Simulation summary

[vdW-DF] orthorhombic hafnium zirconium nitride Hf2ZrN [Cmmm]: calculated band gap = 0.00 eV
[PBEsol] tetragonal intermetallic Zn5Cu4 [I4/mmm]: volume = 12.5 Å³/atom